At the PBEsol ΔSCF on r2SCAN+rVV10 geometries level, a surface Al atom (bonded to 6 Ru and 3 Al, and to Cl of the adsorbate; level with the adsorbate-free surface's top heavy atom) beside reacted ClF3 (split into Cl (on Al and Ru), F (on Al and Ru) and 2 × F (on Al)) on clean RuAl(110) (adsorbed at a surface density of 1.00 × 10¹⁴ per cm²) (remark: its lab check passed, but had no case like this; other products may be lower) shows a binding energy offset of the aluminum 2p3/2 photoemission peak from the substrate's own peak of 0.64 eV.
At the harmonic transition-state theory on rev-vdW-DF2 level, the dissociation of adsorbed AlClI₃ into adsorbed AlClI₂ and I on the Al/Sc-terminated Al₃Sc(111) surface (remark: this method missed its lab check on barriers; further bonds break past the saddle) shows a lg(k_fwd/s⁻¹) at 200 °C of 10.6, a lg(k_fwd/s⁻¹) at 300 °C of 10.9, a lg(k_fwd/s⁻¹) at 400 °C of 11.1 and a log10 of the backward rate constant in site⁻¹ s⁻¹ at 300 °C and unit coverages of 3.2.
According to DD-r2SCAN + one-dimensional multiphonon theory with HSE06 coupling, Ag on Ga's site in InGaZnO4 in P2/m (with its cations ordered, net spin 1 μB at charge -1 and 0 μB at charge -2) (remark: depends on where the coupling is taken; such values missed their lab check badly, and real capture can be far faster) has a direct non-radiative multiphonon capture cross-section for electrons at 300 K, defect initially in charge state -1 of 7.6e-17 cm².
According to vdW-DF2, SiHCl3 adsorbed on bare Co(0001) (coverage 1.19 per nm², intact) (remark: the same calculation in r2SCAN+rVV10 missed its lab check; at best metastable, as a reacted form is lower in r2SCAN+rVV10) has an adsorption energy E_ads (negative = exothermic) of -0.36 eV.
At the r2SCAN+rVV10 level, molybdenum cluster (n = 5) on a bare TaN(100) substrate in the distorted cubic phase (lowest-energy structure found, unreacted with the surface) (remark: this method missed its lab check; rests on an intact structure that is metastable against reacting with the surface; the program warned about an electronic state; the slab's magnetism may be an artefact; a soft, vacancy-free slab, unlike the real crystal) shows an E_(N−1) + E1 − EN (adsorbed clusters and isolated adatom) of 1.54 eV.
At the DFT-r2SCAN level, an O atom (bonded to 3 In and 1 Ga; 3.51 Å from the defect) at an O vacancy (charge +2; the missing O was bonded to 1 In and 2 Zn; nearest metals Zn at 2.2 Å, Zn at 2.3 Å, In at 2.4 Å, Zn at 3.1 Å and In at 3.1 Å) in amorphous In-Ga-Zn oxide (In:Ga:Zn = 2:1:3) (remark: not checked against measurements; a learned potential made the glass; without the cell's charged background, about 0.2 eV higher per unit of positive charge; with the core hole its sign may differ) shows an O 1s BE shift (initial state only) vs. mean O BE of the defect-free film of 0.76 eV and an O 1s binding energy shift without final-state effects, relative to the same atom in the absence of the defect of 0.28 eV.
At the DFT (LDA) level, the perovskite modification of SrTiO₃ ((110) film at +2% biaxial strain, space group Cc, pseudocubic axes a ≤ b) (remark: not checked against measurements; its symmetry isn't settled; omits the quantum motion that keeps real SrTiO3 non-polar) shows an average a-axis polar displacement of titanium atoms of 0.047 Å, a polar displacement parallel to b averaged over titanium sites of 0.047 Å and a mean Ti polar displacement along the c axis of 0.082 Å.
According to transition-state theory on ωB97M-V//r2SCAN+rVV10, tetrakis(dimethylamido)hafnium adsorbed on a full inhibitor layer of bis(dimethylamino)dimethylsilane (bound by SiMe2(NMe2)2 + H* → SiC4H12N* + C2H7N; 2.3 per nm²), less one molecule per cell, on hydroxylated (-111) surface of monoclinic ZrO₂, with 4.5 bridging OH groups per nm² (slab cell with a surface area of 1.33 nm²) (remark: not checked against measurements; with estimated vibrations) has an Arrhenius activation energy of molecular desorption at 250 °C of 2.20 eV, a log10[k_des,mol (s⁻¹)] at 150 °C of -1.1, a log10[k_des,mol (s⁻¹)] at 250 °C of 3.9 and a log10[k_des,mol (s⁻¹)] at 350 °C of 7.3.
At the B2GP-PLYP-D3(BJ)//ωB97X-D3(BJ) level, the gas-phase DEA reaction SnFCl₃ + e⁻ → SnFCl₂ + Cl⁻ (remark: not checked against measurements) shows a 0 K thermochemical threshold energy of -0.01 eV.
According to r2SCAN-D4//ωB97X-D3(BJ), the gas-phase dissociation BF3(thf) → BF3 + THF (thf: tetrahydrofuran) (remark: not checked against measurements) has a bond cleavage energy at 0 K of 0.74 eV.
At the transition-state theory on optB88-vdW//r2SCAN+rVV10 (no better than guessing on published processes) level, the initial uptake of trichloro(cyclopentadienyl)hafnium after the inhibitor acetylacetone (enol) (100 Pa; a full layer wherever it stays) on clean W(110) vs. amorphous SiO₂ with 4.1 OH/nm² (precursor gas at 10 Pa) (remark: r2SCAN+rVV10 missed its lab check on sticking probabilities; first steps on ideal surfaces, not a film's selectivity; one patch of a glass that a learned potential made; the limits are for a further step that takes 1 s or no time; the slab has a lower form; this approach missed its lab check on selectivity; uptake on SiO2 may be too low; uptake on W(110) is rough) shows a lower limit of the common logarithm of the W(110)-to-SiO₂ uptake-rate ratio at 150 °C of -22.2, a lower limit of the common logarithm of the W(110)-to-SiO₂ uptake-rate ratio at 250 °C of -19.2, a lower limit of the common logarithm of the W(110)-to-SiO₂ uptake-rate ratio at 350 °C of -18.1, an upper limit of the log10 uptake-rate ratio W(110)/SiO₂ at 150 °C of -20.4, an upper limit of the log10 uptake-rate ratio W(110)/SiO₂ at 250 °C of -16.7 and an upper limit of the log10 uptake-rate ratio W(110)/SiO₂ at 350 °C of -13.9.
At the r2SCAN+rVV10 level, wurtzite GaN with Sc on 41.7% of the cation sites ((0001) film at +2% biaxial strain, one quasi-random Ga28Sc20N48 cell, single domain) shows a clamped-ion piezoelectric coefficient e33 of -0.71 C/m², an e33 (internal-strain contribution) of 3.61 C/m² and an unrelaxed-ion elastic constant C33 of 317 GPa.
At the PBEsol ΔSCF on r2SCAN+rVV10 geometries level, an F atom (bonded to Si of the surface) of reacted WF6 (split into F5W (on Si) and F (on Si)) on bare Pnma-NiSi(010) (shortest cell edge along b) (adsorbed at a surface density of 0.89 × 10¹⁴ per cm²) (remark: not checked against measurements; the thin slab distorts; the surface is metastable, as it has a lower form; other products may be lower) shows a F 1s binding energy plus the adsorbate-free surface's work function minus the 1s binding energy of F bonded to W in gaseous WF₆ of -3.60 eV.
At the r2SCAN+rVV10 level, Hf(OEt)4 adsorbed on TiN(111), with a full layer of O in the places of the next N (molecular adsorbate, areal density 0.68 nm⁻²) (remark: an idealized termination; at best metastable, as a reacted form is lower in r2SCAN+rVV10; a bond of the surface opens) shows a shortest adsorbate–surface Hf–O distance of 2.51 Å, a shortest adsorbate–surface O–Ti distance of 1.88 Å, a maximum change in Hf–O bond length upon adsorption of 0.239 Å, a maximum change in C–O bond length upon adsorption of 0.057 Å and a largest C-C bond length change upon adsorption of -0.010 Å.
According to ωB97M-V//ωB97X-D3(BJ), the CF₃⁻ + SiH₃ fragmentation channel of gas-phase SiH₃(CF₃)⁻ (remark: not checked against measurements; the ion is at best metastable) has an energy change on dissociation at 0 K of 1.40 eV.
At the r2SCAN + Boltzmann transport with a constant mean free path level, cubic Ca₃Ag₈ in Im-3m, No. 229 (structure optimized with r2SCAN) (remark: this method missed its lab check; the bands' parts of the mean Hall coefficient nearly cancel, so unequal scattering could change even its sign) shows an apparent carrier density 1/(e·abs(⟨RH⟩)) at 295 K of 1.70 ×10²² cm⁻³ and a Hall-effect mobility at 295 K per nm of carrier mean free path of 1.79 cm² V⁻¹ s⁻¹.
According to r2SCAN on r2SCAN+rVV10 geometries, an F atom (in a molecule with no bond to the surface; bonded to C; one of 6 alike) of intact adsorbed hexafluoroacetylacetone (enol) on CH₃-functionalized a-SiO₂ with 4.1 Si-CH₃ sites per nm² (adsorbed at a surface density of 0.69 × 10¹⁴ per cm²) (remark: one small patch, and a learned potential made the glass; at best metastable, as a reacted form is lower) has a ground-state Bader charge of F of -0.66 e, a Bader charge on core-ionised F, counting the hole's positive charge of 0.07 e, an increase in the adsorbate's Bader electron population with the core hole (an overestimate of the charge transfer) of 0.04 and a range (max − min) of F 1s shifts over like atoms in the initial-state approximation of 0.10 eV.
According to scalar-relativistic Hartree-Fock, a single gas-phase pair of neutral Cu and Ru atoms (collision: head-on, energy: CM frame, electronic state: lowest found) (remark: not checked against measurements) has a r_min(E = 1000 eV) of 0.607 Å and a r_min(E = 3000 eV) of 0.4339 Å.
At the DFT-PBEsol level, orthorhombic ZrCuGe in Pnma, No. 62 (relaxed using the r2SCAN functional, b the shortest axis and c the longest) shows a ρ₀λ product along a (constant mean free path approximation) of 14.0 ×10⁻¹⁶ Ω m², a b-axis ρ₀λ figure of merit in the constant-mean-free-path approximation of 25.8 ×10⁻¹⁶ Ω m², a resistivity–mean free path product for transport along c, constant-λ approximation of 24.7 ×10⁻¹⁶ Ω m² and a ρλ product (constant mean free path, from the direction-averaged conductivity) of 19.9 ×10⁻¹⁶ Ω m².
According to DFT-r2SCAN, an O vacancy with added N near the interface of amorphous Al2O3 on amorphous InGaZnO4 (0.7 Å into the amorphous InGaZnO4 from interface 2) (remark: one site in one model; a lower structure may be missing; not checked against measurements) has a binding energy of N relative to a free N atom (positive if bound), Fermi level at midgap of amorphous InGaZnO₄ of 2.72 eV and an Eb(N) at EF = EC of a-InGaZnO₄ (vs. free N atom, Eb > 0 means bound) of 3.96 eV.
According to rev-vdW-DF2//r2SCAN+rVV10, the reaction Mo(MeCp)(CO)2(NO) → Mo(MeCp)(CO)2* + NO* (Mo(MeCp)(CO)2(NO) = dicarbonyl(methylcyclopentadienyl)(nitrosyl)molybdenum) on bare C54-TiSi₂(001) slab (slab cell with a surface area of 1.57 nm²) (remark: not checked against measurements; the slab has a lower form) has an energy change of reaction from isolated reactants to adsorbed products of -4.97 eV.
According to HSE06 on r2SCAN geometries, c-Ge (Fd-3m) containing 1.4×10²¹ C atoms per cm³ on lattice sites (3.12 at.%) (periodic dopants in the neutral charge state, undoped r2SCAN lattice vectors, spin-orbit effects omitted, bottom of the conduction band taken at L) (remark: not checked against measurements) has a doping-induced shift of the lowest level of the split conduction band edge of -0.463 eV, a spectral weight of the lowest level formed by splitting of the conduction band edge Ec of 22 %, an E(2nd-lowest split CBM level, doped) − E_CBM(undoped) of -0.063 eV and a spectral weight of the second-lowest CBM-derived level of 69 %.
At the r2SCAN-D4//ωB97X-D3(BJ) level, the gas-phase oxidative addition Rh(EtCp)(CO) + NH3 → RhH(EtCp)(NH2)(CO) (remark: the same calculation in ωB97M-V missed its lab check on activation energies) shows a singlet TS enthalpy relative to isolated reactants (T = 298 K) of -23.0 kJ mol⁻¹.
According to ωB97X-D3(BJ), gaseous WCl4Br⁻ (triplet, anion of: bromotetrachlorotungsten) has a center-to-ligand d_min(W–Cl) of 2.280 Å, a longest W–Cl distance from the central atom to a ligand of 2.387 Å, a distance between the tungsten and bromine atoms of 2.536 Å, a minimum bond angle θ(Br–W–Cl) of 90 degrees, a largest Br–W–Cl bond angle of 180 degrees and a min ∠Cl-W-Cl of 90 degrees.
At the rev-vdW-DF2 level, HCl adsorbed on Ru/Si-terminated CsCl-type RuSi(110) (remark: this method missed its lab check) shows an E_ads (negative if bound) of -0.25 eV.
At the r2SCAN + T-matrix and Boltzmann transport level, Hf on Ga's site in zinc-blende GaP in F-43m (charge +1, no free-carrier scattering, 1e20 defects/cm³) (remark: this method missed its lab check on dopants that give free carriers; the defect's scattering is probably a little low) shows a drop in κ_lat at T = 300 K of 70 % and a Δ(1/κ) at 300 K of 22 m K/kW.
At the DFT-r2SCAN level, cubic Cu (copper) in Fm-3m, No. 225 (constant hydrostatic P = −2 GPa, tension ∥ [100], other σij relaxed, σ and ε referenced to the state under P alone) shows a strain enthalpy at 1% tensile strain of 0.3 meV per atom, a strain enthalpy at 2.5% tensile strain of 1.9 meV per atom, a strain enthalpy at 5% tensile strain of 7.9 meV per atom, a strain enthalpy at 7.5% tensile strain of 18.3 meV per atom and a strain enthalpy at 10% tensile strain of 33.0 meV per atom.
According to binary-encounter-Bethe (BEB) theory on Hartree-Fock orbitals with an ωB97M-V threshold, gaseous Si(CH2Ph)(OMe)3 (name: (benzyl)trimethoxysilane) (remark: not checked against measurements) has a maximum total ionisation cross section by electron impact of 29.5 Å² and an energy of the electron-impact ionisation cross-section maximum of 80 eV.
According to ωB97M-V//ωB97X-D3(BJ), gaseous TiF2Cl2 (name: dichlorodifluorotitanium) has an ionization energy without geometry relaxation of 12.25 eV.
At the r2SCAN+rVV10//PBE0-D3(BJ) level, the gas-phase reaction Hf(N(CH3)2)4 → Hf(CH3NCH2)(N(CH3)2)2 + HN(CH3)2 (remark: not checked against measurements) shows a ΔHr(T = 298 K) of 255.2 kJ mol⁻¹.
At the B2GP-PLYP-D3(BJ)//ωB97X-D3(BJ) level, gaseous SiF4(NHMe2) (name: (dimethylamine)tetrafluorosilicon) (remark: not checked against measurements; the ion is at best metastable; a dipole-bound anion wouldn't show in this basis) shows an AEA (anion consists of loosely bound fragments) of -0.63 eV.
According to DFT-HSE06, a complex of a P substitutional on Ge and a Si vacancy in zinc-blende SiGe (an ordered alloy, charge 0, spin 1/2, about Cs symmetry, nucleus: Si with 4 Ge at 2.39 to 2.41 Å, 2.4 Å from the atom with the most spin, mean of 2 alike) (remark: the isotropic part lacks core polarization) has a ²⁹Si Fermi contact term of -8.88 MHz and an axial component b of the ²⁹Si hyperfine tensor (A∥ = a + 2b) of -4.25 MHz.